formula & space group & system & theory & ΔHf [eV/atom] & expt. \\
\hline
Ra2BaUO6 & P21/c & - & r2SCAN & -3.23 & - \\
copper silver gold silicide (Cu3Ag2AuSi) & R-3m & - & r2SCAN & 0.08 & - \\
BGGS (BaGa2GeS6) & P1 & - & r2SCAN & -1.11 & - \\
cesium rubidium gadolinium selenide (Cs4RbGdSe4) & Pmmn & - & PBE & -1.31 & - \\
HgAuSF & P21/c & - & r2SCAN+D4 & -0.69 & - \\
lithium scandium niobium carbide (LiSc2NbC2) & P6_3/mmc & - & r2SCAN & -0.55 & - \\
sodium aluminum sulfide (NaAlS2) & I-42d & - & r2SCAN+rVV10 & -1.43 & - \\
strontium tin phosphide (Sr5Sn2P6) & Pbam & - & r2SCAN & -1.02 & - \\
Ag3Cu3Au2S4 & R-3m & - & r2SCANh & -0.18 & - \\
Fe3O4 & Imma & - & r2SCAN+U & -1.63 & Fe3O4 (cubic, Fd-3m): formation enthalpy = -1117 kJ/mol (293 K) \\
lithium nickel titanium oxide (Li2NiTiO4) & I4/mmm & nonmagnetic calculation & r2SCAN+U & -2.17 & - \\
β-cupric pyrophosphate & - & - & r2SCAN & -1.81 & - \\
SrHg3 intermetallic & P6_3/mmc & - & PBE & -0.43 & - \\
LiRaSeF & R-3m & - & r2SCAN+rVV10 & -2.60 & - \\
TlAuUNTe & P4/nmm & - & r2SCAN & -0.93 & - \\
lithium aluminum molybdenum oxide (Li5Al3Mo2O10) & C2/m & - & r2SCAN+U & -2.60 & - \\